r²SCAN run on GaAs (F-43m) with 6.25% of the As atoms replaced by Se (1.4×10²¹ cm⁻³), neutral dopants in a periodic supercell, undoped r2SCAN lattice parameters, without SOC (remark: the same calculation in HSE06 missed its lab check) finished: BM shift (undoped host, RBA, same electron density n) = 0.962 eV, rigid-band conductivity effective mass of the pure host at the same free-electron density = 0.234 m_0, unscreened ħω_p (undoped host, rigid bands, same electron concentration) = 2.84 eV
r²SCAN+rVV10//rev-vdW-DF2 run on CH3NH2 adsorbed on W(110) (remark: the same calculation in rev-vdW-DF2 missed its lab check) finished: adsorption energy E_ads (negative = bound) = -1.53 eV, formation energy taking CH4(g), NH3(g) and H2(g) as reference states = -0.39 eV
LAK + Boltzmann transport with a constant mean free path run on orthorhombic LaAu (Cmcm), r2SCAN-relaxed structure, a < c < b (remark: the same calculation in r2SCAN missed its lab check; the mean Hall coefficient's sign depends on the scattering that is assumed) finished: weak-field ordinary Hall coefficient at 295 K with the magnetic field along the a axis = 1.15 ×10⁻¹⁰ m³/C, ordinary RH (B ∥ b, B → 0, 295 K) = 0.278 ×10⁻¹⁰ m³/C, low-field ordinary RH (295 K, H ∥ c) = 1.86 ×10⁻¹⁰ m³/C, direction-averaged ordinary low-field Hall coefficient RH at 295 K (negative for electrons) = 1.10 ×10⁻¹⁰ m³/C
optB88-vdW//r²SCAN+rVV10 run on amorphous SiO2 with 4.1 OH/nm², reaction O-H* + Al(iBu)3 → O-Al(iBu)2* + isobutane (Al(iBu)3 = triisobutylaluminium), supercell area of 1.45 nm² (remark: not checked against measurements; one patch of a glass that a learned potential made; the reference surface relaxed to a lower form; the slab has a lower form) finished: ΔE_rxn (separated reactants → adsorbed products) = -3.20 eV, energy of the separated products relative to the separated reactants = -2.78 eV, overall reaction energy, separated reactants to separated products (annealed surface) = -2.92 eV, energy required to desorb the gaseous product = 0.43 eV
transition-state theory on r²SCAN-D4//ωB97M-V run on gas-phase reaction Al(acac)3 + H2O → Al(OH)(acac)2 + Hacac, acac: acetylacetonato (remark: not checked against measurements; the saddle lies below the separated products; the barrier from the reactants' complex may be much higher) finished: common logarithm of the pseudo-unimolecular rate constant in s⁻¹ at 200 °C with the co-reactant at 100 Pa = -6.5, common logarithm of the pseudo-unimolecular rate constant in s⁻¹ at 300 °C with the co-reactant at 100 Pa = -4.9, common logarithm of the pseudo-unimolecular rate constant in s⁻¹ at 400 °C with the co-reactant at 100 Pa = -3.8
RPBE on rescaled PBEsol geometries run on hexagonal Co (P6_3/mmc), brittle cleavage along a (0001) sheet of Ga solutes occupying Co lattice sites, gallium sheet concentration 4.78/nm², equivalent to 1 in every 4 primitive planar cells, neutral supercell, split at an interlayer distance of 1.98 Å (remark: the same calculation in PBEsol missed its lab check) finished: segregation energy per Ga atom from the bulk to the relaxed fracture surface (negative for an embrittler) = -0.94 eV, relaxed (W_sep − W_sep,pure)/W_sep,pure = -18.0 %
CCSD(T)//ωB97X-D3(BJ) run on gaseous NHMe, name: methylaminyl radical (remark: not checked against measurements) finished: ionisation energy (vertical) = 10.58 eV, IE_ad (rearranged cation structure) = 5.96 eV, EA_vert = 0.31 eV, vertical electron detachment energy of the anion = 0.48 eV
HSE06-D3(BJ)//r²SCAN+rVV10 run on fluorinated α-Al2O3(0001), θ(F) = 10.2 nm⁻², reaction Al* + F* + Zn(C2H5)2(g) → Al(C2H5)* + ZnF(C2H5)(g) at a top Al atom (originally bonded to 3 F and 3 O), surface: rebuilt, cell area: 1.37 nm² (remark: not checked against measurements; a state may be metastable; the starting site has a lower form; the surface has many rebuilt forms, and lower ones may exist) finished: ΔE_rxn for the ligand-uptake step = 0.49 eV